Task: estimate the r²SCAN result for CaAgIn (P$\bar{6}$2m).
Answer: energy of formation -0.4 eV/atom

Task: estimate the r²SCAN result for Ba2BiPtO6 (Fm-3m).
Answer: energy of formation -1.8 eV/atom

Q: What does r²SCAN give for LaCuAl$_{3}$ (I4mm)?
A: The energy of formation is -0.5 eV/atom.

Task: estimate the r2SCAN+rVV10 result for Ba$_{8}$P$_{5}$Se (I$\bar{4}$).
Answer: energy of formation -1.4 eV/atom

Q: What does r2SCAN+rVV10 give for Hg2Sn3S8 (C2/m)?
A: The energy of formation is -0.4 eV/atom.

Q: What does r2SCAN+rVV10 give for Ag$_{2}$MgAsSe$_{4}$ (I$\bar{4}$)?
A: The energy of formation is -0.3 eV/atom.

Task: estimate the r²SCAN result for KPd$_{2}$(PO$_{4}$)$_{3}$ (R$\bar{3}$).
Answer: energy of formation -1.7 eV/atom

Task: estimate the r2SCAN+U result for BaCo(SeO4)2 (R-3).
Answer: energy of formation -1.5 eV/atom

Task: estimate the r²SCAN result for Hf$_{5}$ZrC$_{6}$ (C2/m).
Answer: energy of formation -1.1 eV/atom

Task: estimate the r²SCAN result for MnPd$_{4}$Te (C2/m).
Answer: energy of formation -0.3 eV/atom

Task: estimate the r²SCAN result for Ni$_{2}$RhS$_{4}$ (Imma).
Answer: energy of formation -0.5 eV/atom

Task: estimate the r2SCAN+rVV10 result for CsK$_{2}$Pt$_{3}$P$_{2}$ (R$\bar{3}$m).
Answer: energy of formation -0.6 eV/atom

Q: What does r2SCAN+rVV10 give for LiBaNpTe$_{3}$ (Cmcm)?
A: The energy of formation is -1.6 eV/atom.

Task: estimate the r²SCAN result for VPt$_{8}$ (I4/mmm).
Answer: energy of formation -0.3 eV/atom

Q: What does r²SCAN give for SrBi$_{2}$OsO$_{8}$ (Cmmm)?
A: The energy of formation is -1.4 eV/atom.

Q: What does r2SCAN+rVV10 give for RbLuCdSe3 (No. 63)?
A: The energy of formation is -1.5 eV/atom.

Task: estimate the r²SCAN result for ScZr$_{4}$In (Cmmm).
Answer: energy of formation -0.2 eV/atom

Task: estimate the r2SCAN+rVV10 result for La$_{4}$GeBiS$_{2}$ (P2/m).
Answer: energy of formation -1.8 eV/atom

Q: What does r²SCAN give for Cs2(UO2)2(SO4)3 (P-421m)?
A: The energy of formation is -2.3 eV/atom.

Q: What does r²SCAN give for ordered Mg$_{0.75}$Zn$_{0.25}$Ga$_{3}$ (P4/mmm)?
A: The energy of formation is 0.0 eV/atom.

Q: What does r2SCAN+rVV10 give for Cs$_{2}$BeS$_{2}$ (P2$_{1}$/c)?
A: The energy of formation is -1.4 eV/atom.

Task: estimate the r²SCAN result for YZr2Cu (P4mm).
Answer: energy of formation 0.0 eV/atom

Task: estimate the r²SCAN result for CaNiZn (P6$_{3}$/mmc).
Answer: energy of formation -0.2 eV/atom

Task: estimate the r2SCAN+U result for Tl$_{2}$CdNiF$_{6}$ (Fm$\bar{3}$m).
Answer: energy of formation -2.2 eV/atom

Task: estimate the r²SCAN result for Ca$_{3}$Ag$_{2}$Zn$_{4}$ (C2/m).
Answer: energy of formation -0.3 eV/atom

Q: What does r²SCAN give for La3Zn2 (P4/mmm)?
A: The energy of formation is -0.3 eV/atom.

Task: estimate the r²SCAN result for TiTaCu (P4/nmm).
Answer: energy of formation -0.1 eV/atom

Task: estimate the r2SCAN+U result for Ni$_{2}$HTeO$_{6}$ (P1).
Answer: energy of formation -1.1 eV/atom

Q: What does r²SCAN give for ordered In$_{0.25}$Ga$_{0.625}$Al$_{0.125}$ (P$\bar{1}$)?
A: The energy of formation is 0.1 eV/atom.

Task: estimate the r²SCAN result for In4Sn2Bi (R-3m).
Answer: energy of formation 0.1 eV/atom

Task: estimate the r2SCAN+U+rVV10 result for Cs$_{3}$NiCl$_{5}$ (C2/m).
Answer: energy of formation -1.9 eV/atom

Task: estimate the r²SCAN result for Ba2CaPaO6 (No. 14).
Answer: energy of formation -3.2 eV/atom